DFT results

Formula  Space group  Case  Functional  Remark  Result
RhPb2  I4/mcm  (101) surface plane, 4.4 Å thick film  PBEsol  -  mean nearest-neighbour distance 2.739 Å; film thickness t from the outermost nuclear positions 3.057 Å; shortest nearest-neighbor distance 2.726 Å
PtNiGe2  P21/m  (010) surface, 3.6 Å film  PBEsol  -  mean nearest-neighbour distance 2.411 Å; film thickness t from the outermost nuclear positions 2.722 Å; shortest nearest-neighbor distance 2.380 Å
K  Im-3m  (110) surface plane, 7.4 Å thick film  PBEsol  doubtful  mean nearest-neighbour distance 4.425 Å; shortest nearest-neighbor distance 4.425 Å
HfSnSe4  C2/m  2D sheet, 1 monolayer  PBE+D3(BJ)  -  mean nearest-neighbour distance 2.692 Å; distance between the outermost atomic planes 3.203 Å; cell parameter a 3.735 Å; lattice parameter b 6.665 Å
orthorhombic PtSi  Pnma  (100) surface, 5.7 Å film  PBE  -  mean nearest-neighbour distance 2.386 Å; film thickness t from the outermost nuclear positions 4.624 Å; shortest nearest-neighbor distance 2.369 Å
Ga3PAsSb  P3m1  (11-20) surface, 4.1 Å film  PBE  -  mean nearest-neighbour distance 2.420 Å; film thickness t from the outermost nuclear positions 3.029 Å; shortest nearest-neighbor distance 2.317 Å
GeO  P4/nmm  2D sheet, 2-layer-thick film  r2SCAN+rVV10  -  mean nearest-neighbour distance 2.056 Å; distance between the outermost atomic planes 6.451 Å; average interlayer distance d 4.355 Å
Al4P2AsSb  Cm  (010) surface plane, 6.1 Å thick film  PBE  -  mean nearest-neighbour distance 2.413 Å; film thickness t from the outermost nuclear positions 4.945 Å; shortest nearest-neighbor distance 2.332 Å
VMoN2  P63/mmc  (10-10) surface, 12.1 Å film  PBE  -  mean nearest-neighbour distance 2.066 Å; film thickness t from the outermost nuclear positions 11.05 Å; shortest nearest-neighbor distance 1.993 Å
half-Heusler TiPtGe  -  (110) surface plane, 4.2 Å thick film  PBE  -  mean nearest-neighbour distance 2.481 Å; film thickness t from the outermost nuclear positions 2.322 Å; shortest nearest-neighbor distance 2.416 Å
Ag2PdO2  Immm  (100) surface plane, 10.7 Å thick film  r²SCAN  -  mean nearest-neighbour distance 2.131 Å; film thickness t from the outermost nuclear positions 8.915 Å; shortest nearest-neighbor distance 1.991 Å
YIn2N3  Immm  (010) surface plane, 7.2 Å thick film  PBEsol  -  mean nearest-neighbour distance 2.312 Å; film thickness t from the outermost nuclear positions 4.811 Å; shortest nearest-neighbor distance 2.293 Å
TaReS2Te2  Imm2  (110) surface plane, 5.1 Å thick film  PBEsol  -  mean nearest-neighbour distance 2.455 Å; film thickness t from the outermost nuclear positions 4.496 Å; shortest nearest-neighbor distance 2.305 Å
TiVGe2Si2  F222  (110) surface plane, 4.2 Å thick film  PBE  -  mean nearest-neighbour distance 2.529 Å; film thickness t from the outermost nuclear positions 3.017 Å; shortest nearest-neighbor distance 2.475 Å
CdHgSSe  R3m  (11-20) surface plane, 4.3 Å thick film  r²SCAN  -  mean nearest-neighbour distance 2.508 Å; film thickness t from the outermost nuclear positions 2.755 Å; shortest nearest-neighbor distance 2.470 Å
Nb2W3  C2/m  (110) surface, 8.5 Å film  PBEsol  -  mean nearest-neighbour distance 2.636 Å; film thickness t from the outermost nuclear positions 7.232 Å; shortest nearest-neighbor distance 2.542 Å
Cs2O  R-3m  (11-20) surface, 6.4 Å film  PBE  -  mean nearest-neighbour distance 2.645 Å; film thickness t from the outermost nuclear positions 4.470 Å; shortest nearest-neighbor distance 2.551 Å
Bi2Sb4Te9  C2/m  2D sheet, 1 monolayer  PBE+D3(BJ)  -  mean nearest-neighbour distance 3.029 Å; distance between the outermost atomic planes 7.585 Å; cell parameter a 4.270 Å; lattice parameter b 22.24 Å
NiCu2  Fm-3m  (111) surface, 9.5 Å film  PBE  -  mean nearest-neighbour distance 2.350 Å; film thickness t from the outermost nuclear positions 7.429 Å; shortest nearest-neighbor distance 2.295 Å
ZrTaIr2Si2  Pmn21  (100) surface plane, 3.9 Å thick film  PBEsol  -  mean nearest-neighbour distance 2.483 Å; film thickness t from the outermost nuclear positions 2.648 Å; shortest nearest-neighbor distance 2.363 Å
Mg2SSe  P4/mmm  (110) surface plane, 13.3 Å thick film  r²SCAN  -  mean nearest-neighbour distance 2.606 Å; film thickness t from the outermost nuclear positions 11.09 Å; shortest nearest-neighbor distance 2.490 Å
In3NPAs  Cm  (010) surface, 8.1 Å film  r²SCAN  -  mean nearest-neighbour distance 2.275 Å; film thickness t from the outermost nuclear positions 6.976 Å; shortest nearest-neighbor distance 2.074 Å
NiAs-type CrTe  -  (10-10) surface plane, 10.7 Å thick film  PBE  -  mean nearest-neighbour distance 2.834 Å; film thickness t from the outermost nuclear positions 9.572 Å; shortest nearest-neighbor distance 2.829 Å
Y3Au2  P4/mbm  (100) surface, 8.0 Å film  PBEsol  -  mean nearest-neighbour distance 2.905 Å; film thickness t from the outermost nuclear positions 6.285 Å; shortest nearest-neighbor distance 2.897 Å
PbSe  Cmcm  sheet, 3 layers  rev-vdW-DF2  -  mean nearest-neighbour distance 2.836 Å; distance between the outermost atomic planes 14.85 Å; average interlayer distance d 5.997 Å
Na2HgO2  I4/mmm  (110) surface plane, 9.8 Å thick film  PBE  -  mean nearest-neighbour distance 2.131 Å; film thickness t from the outermost nuclear positions 7.529 Å; shortest nearest-neighbor distance 1.988 Å
NiAl5  C2/m  (100) surface plane, 13.3 Å thick film  PBE  -  mean nearest-neighbour distance 2.595 Å; film thickness t from the outermost nuclear positions 11.69 Å; shortest nearest-neighbor distance 2.516 Å
Hg3Se2Te  Imm2  (010) surface plane, 6.8 Å thick film  PBE  -  mean nearest-neighbour distance 2.690 Å; film thickness t from the outermost nuclear positions 4.838 Å; shortest nearest-neighbor distance 2.651 Å
khatyrkite (Al2Cu)  -  (101) surface plane, 7.5 Å thick film  PBEsol  -  mean nearest-neighbour distance 2.496 Å; film thickness t from the outermost nuclear positions 6.208 Å; shortest nearest-neighbor distance 2.437 Å
Ni3Sb4  C2/m  (001) surface plane, 5.2 Å thick film  PBEsol  -  mean nearest-neighbour distance 2.537 Å; film thickness t from the outermost nuclear positions 3.396 Å; shortest nearest-neighbor distance 2.508 Å
Cd2Zn3S4Se  R3m  (11-20) surface, 4.0 Å film  PBE  -  mean nearest-neighbour distance 2.345 Å; film thickness t from the outermost nuclear positions 2.607 Å; shortest nearest-neighbor distance 2.265 Å
GaAlSb2  P3m1  (11-20) surface, 4.3 Å film  PBEsol  -  mean nearest-neighbour distance 2.609 Å; film thickness t from the outermost nuclear positions 2.774 Å; shortest nearest-neighbor distance 2.596 Å